{"formula": "post-reaction complex of the ligand exchange GaH(C2H5)2 + BH3 → GaH2(C2H5) + BH2CH2CH3 in the gas phase", "case": "in the singlet electronic state", "xc": "ωB97X-D3(BJ)", "Ga-C distance (bond that the reaction breaks) [Å]": 3.40, "Ga-C Mayer bond order (bond that the reaction breaks)": 0.00, "B-H distance (bond that the reaction breaks) [Å]": 1.31, "B-H Mayer bond order (bond that the reaction breaks)": 0.52, "Ga-H distance (bond that the reaction forms) [Å]": 1.77, "Ga-H Mayer bond order (bond that the reaction forms)": 0.43}